Computed values

At the DFT-r2SCAN level, Sc6IrSn2 (P-62m) shows a Curie temperature of 129 K, a mean field temperature of 170 K and a Curie Weiss temperature of 170 K.

According to DFT-r2SCAN, CrCoRu2 (P4/mmm) has a Curie temperature of 1210 K, a mean field temperature of 1500 K, a Curie Weiss temperature of -43 K and a magnon bandwidth of 564 meV.

According to r²SCAN+U, Eu4F10K (I4/m) has a Curie temperature of 8.9 K, a mean field temperature of 12 K, a Curie Weiss temperature of 12 K, a magnon bandwidth of 1.3 meV, a spin wave stiffness of 2.7 meV Å² and an exchange stiffness of 0.12 pJ/m.

At the DFT-r2SCAN level, AlFe5Zr4 (P4/mmm) shows a Curie temperature of 621 K, a mean field temperature of 794 K, a Curie Weiss temperature of 561 K and a magnon bandwidth of 432 meV.

According to DFT-r2SCAN, YTi6Ge4 (R-3m) has a Curie temperature of 258 K, a mean field temperature of 383 K and a Curie Weiss temperature of 383 K.

At the DFT-r2SCAN level, LaPt2TiZn (I-4m2) shows a Curie temperature of 15 K, a mean field temperature of 26 K and a Curie Weiss temperature of 26 K.

At the DFT-r2SCAN level, CaCr2Cu3O12Sb2 (Pn-3) shows a Curie temperature of 128 K, a mean field temperature of 180 K, a Curie Weiss temperature of -97 K, a magnon bandwidth of 82 meV and an exchange stiffness of 1.9 pJ/m.

According to DFT-r2SCAN, La2CuNiO6 (R-3) has a Curie temperature of 339 K and a Curie Weiss temperature of 231 K.

According to r²SCAN+U, EuF3Rb (R-3c) has a Curie temperature of 1.1 K, a mean field temperature of 1.5 K, a Curie Weiss temperature of 1.5 K, a magnon bandwidth of 0.21 meV, a spin wave stiffness of 0.43 meV Å² and an exchange stiffness of 0.01 pJ/m.

According to r²SCAN+U, BaEuS4Si (P21/m) has a Curie temperature of 2.0 K, a mean field temperature of 3.9 K, a Curie Weiss temperature of 3.9 K, a magnon bandwidth of 0.53 meV, a spin wave stiffness of 0.69 meV Å² and an exchange stiffness of 0.01 pJ/m.

According to DFT-r2SCAN, Co5CuTe8 (F-43m) has a Curie temperature of 190 K, a mean field temperature of 223 K, a Curie Weiss temperature of 223 K, a magnon bandwidth of 68 meV, a spin wave stiffness of 713 meV Å² and an exchange stiffness of 1.8 pJ/m.

At the DFT-r2SCAN level, Sc5TeZn2 (I4/mcm) shows a Curie temperature of 119 K, a mean field temperature of 131 K, a Curie Weiss temperature of 131 K and a magnon bandwidth of 56 meV.

According to r²SCAN+U, aragonite-type europous carbonate has a Curie temperature of 3.0 K, a mean field temperature of 4.1 K, a Curie Weiss temperature of 4.1 K, a magnon bandwidth of 0.49 meV, a spin wave stiffness of 0.92 meV Å² and an exchange stiffness of 0.04 pJ/m.

According to DFT-r2SCAN, AlO2Rh (R-3m) has a Curie temperature of 63 K.

According to DFT-r2SCAN, CrRuO4 (Cmmm) has a Curie temperature of 447 K, a mean field temperature of 583 K, a Curie Weiss temperature of -310 K and a magnon bandwidth of 188 meV.

At the DFT-r2SCAN level, CrRh3Ti4 (P4/mmm) shows a Curie temperature of 400 K and a magnon bandwidth of 435 meV.

At the DFT-r2SCAN level, C2CrLa2 (P42/mnm) shows a Curie temperature of 261 K, a mean field temperature of 344 K and a Curie Weiss temperature of 344 K.

At the DFT-r2SCAN level, α-iron disilicide shows a Curie temperature of 19 K, a mean field temperature of 21 K, a Curie Weiss temperature of 21 K and a magnon bandwidth of 133 meV.

According to DFT-r2SCAN, BaYFe4O7 (P21) has a Curie temperature of 90 K, a mean field temperature of 335 K, a magnon bandwidth of 64 meV, a spin wave stiffness of 237 meV Å² and an exchange stiffness of 0.52 pJ/m.

According to DFT-r2SCAN, Sb3Sc4 (C2/m) has a Curie temperature of 123 K, a Curie Weiss temperature of 177 K, a magnon bandwidth of 286 meV, a spin wave stiffness of 330 meV Å² and an exchange stiffness of 1.1 pJ/m.

At the r²SCAN+U level, EuAs2O6 (P-31m) shows a Curie temperature of 0.47 K, a mean field temperature of 0.57 K, a Curie Weiss temperature of 0.57 K, a magnon bandwidth of 0.080 meV, a spin wave stiffness of 0.31 meV Å² and an exchange stiffness of 0.01 pJ/m.

According to DFT-r2SCAN, Nb6PtSn (Pm-3) has a Curie temperature of 34 K, a Curie Weiss temperature of 34 K, a spin wave stiffness of 291 meV Å² and an exchange stiffness of 1.0 pJ/m.

At the DFT-r2SCAN level, FePtTa4 (P4/mcc) shows a Curie temperature of 202 K.

According to DFT-r2SCAN, KAgRhF6 (P312) has a Curie temperature of 18 K, a mean field temperature of 34 K, a Curie Weiss temperature of 34 K, a magnon bandwidth of 27 meV, a spin wave stiffness of 32 meV Å² and an exchange stiffness of 0.08 pJ/m.

According to DFT-r2SCAN, BaCaFeO6Sr (F-43m) has a Curie temperature of 156 K, a mean field temperature of 177 K, a Curie Weiss temperature of 177 K, a spin wave stiffness of 207 meV Å² and an exchange stiffness of 2.5 pJ/m.

At the DFT-r2SCAN level, NiPt5Cu6 (Immm) shows a Curie temperature of 70 K, a mean field temperature of 75 K, a Curie Weiss temperature of 75 K and a magnon bandwidth of 48 meV.

At the DFT-r2SCAN level, MgO12Sr4Ti3 (Im-3m) shows a Curie temperature of 125 K.

At the DFT-r2SCAN level, CaCu3Ga2O12Ru2 (C2/m) shows a Curie temperature of 318 K, a mean field temperature of 455 K, a Curie Weiss temperature of -227 K, a magnon bandwidth of 406 meV, a spin wave stiffness of 823 meV Å² and an exchange stiffness of 4.9 pJ/m.

According to DFT-r2SCAN, CoNiO6Y2 (R-3) has a Curie temperature of 259 K, a mean field temperature of 374 K, a Curie Weiss temperature of 356 K, a magnon bandwidth of 278 meV, a spin wave stiffness of 258 meV Å² and an exchange stiffness of 2.9 pJ/m.

At the DFT-r2SCAN level, Zr6MnSi2 (P-62m) shows a Curie temperature of 289 K, a mean field temperature of 442 K, a Curie Weiss temperature of 442 K, a spin wave stiffness of 575 meV Å² and an exchange stiffness of 2.8 pJ/m.

According to DFT-r2SCAN, In2Ti3V (P-3m1) has a Curie temperature of 694 K and a magnon bandwidth of 339 meV.

At the r²SCAN+U level, AuEuIn2 (Cmcm) shows a Curie temperature of 28 K, a mean field temperature of 33 K, a Curie Weiss temperature of 33 K and a magnon bandwidth of 5.0 meV.